Task: estimate the HSE result for InGa4Bi (P6/mmm).
Answer: theoretical band gap 0.00 eV

Q: What does GFN1-xTB (tight binding) give for Ge6C (C2/m)?
A: The density of states within about 0.4 eV of the Fermi level is 0.075 states/eV per atom.

Q: What does r2SCAN+D3(BJ) give for a thallium dopant on a gallium site (Tl(Ga)) in MgGa2SnAs4 (I-42m) (on 1 of 8 sublattice sites)?
A: The theoretical widest gap near the Fermi level is 0.631 eV and the theoretical gap between filled and empty levels is 0.631 eV.

Q: What does HSE give for the ZrTiNbN3(010) surface (C2/c) (14.0 Å thick layer) (remark: doubtful: it includes the strain energy of another functional's geometry)?
A: The surface energy is 2.51 J/m².

Task: estimate the r²SCAN result for Y3NiZn2 (P2/m).
Answer: density of states within about 0.4 eV of the Fermi level 0.629 states/eV per atom, shear modulus (Hill average) 36.46 GPa, Young's modulus (Hill average) 93.58 GPa, Poisson's ratio (Hill average) 0.283, longitudinal speed of sound in a polycrystal 4.512 km/s and transverse speed of sound in a polycrystal 2.481 km/s

Task: estimate the r2SCAN+SOC result for Ti substituting for Zr in Zr6PtPd (Pm-3) (1 in 24).
Answer: density of states within about 0.4 eV of the Fermi level 1.063 states/eV per atom

Q: What does r²SCAN give for a copper dopant on an iridium site (Cu(Ir)) in MgTaIrZn (F-43m) (on 1 of 8 sublattice sites)?
A: The lattice constant a is 6.286 Å, the mean distance from the doped site to its 8 nearest neighbours is 2.700 Å and the change in volume per atom is 0.011 %.

Q: What does r²SCAN give for a neutral interstitial oxygen atom (O(i)) in FeIr2 (P21/m) (simulation box of 24 atoms)?
A: The density of states within about 0.4 eV of the Fermi level is 0.808 states/eV per atom, the spin polarisation near the Fermi level is -1.68 %, the net spin moment of the cell is 1.104 μB and the largest spin moment on one atom is 3.057 μB.